First-principles data

- AlGa₂P₃ (Cm, no. 8), +2% biaxial strain parallel to (010), zero out-of-plane strain: r2SCAN electron effective mass m* 0.29 mₑ
- BeAs₂ (C2/c, no. 15), (001)-plane biaxial strain: -1.6%: LAK (remark: doubtful) electron effective mass m* 0.41 mₑ